We ran optB88-vdW//rev-vdW-DF2 on an adlayer of atomic I on Al-terminated γ-TiAl(110) (simulation cell of 1.37 nm² in the surface plane) (remark: not checked against measurements; the surface itself rearranges; at best metastable in rev-vdW-DF2; lies above a mixture of thinner and denser layers in rev-vdW-DF2) and found that its mean formation energy per adsorbate (5.8 per nm², against I2(g)) is -1.50 eV. We ran DD-PBE0 on HSE06 geometries on a La_Zr center in monoclinic zirconia (charge +2, spin 3/2, about C1 symmetry, nucleus: O with 3 Zr at 2.14 to 2.20 Å, 1 La at 2.38 Å and 1 O at 2.39 Å, 2.39 Å from the atom with the most spin) (remark: a lower, rearranged state exists; the sign means little, as η is near 1) and found that its quadrupole coupling eQVzz/h of ¹⁷O is -0.43 MHz. When the gas-phase dissociative ionization e⁻ + Hf(vinyl)(OMe)3 → Hf(vinyl)(OMe)2⁺ + OCH3 + 2 e⁻ is calculated with B2GP-PLYP-D3(BJ)//ωB97X-D3(BJ) (remark: not checked against measurements), the thermochemical threshold energy at 0 K is 11.05 eV. When adsorbed NH3 on the (10-15) surface of ruthenium (simulation cell of 1.35 nm² in the surface plane) is calculated with harmonic free energies on optB88-vdW//rev-vdW-DF2 (remark: rough, and ignores reactions), the equilibrium coverage (200 °C, under 10 Pa of NH3) is 0.7 per nm², the equilibrium coverage (300 °C, under 10 Pa of NH3) is 0.7 per nm² and the equilibrium coverage (400 °C, under 10 Pa of NH3) is 0.0 per nm².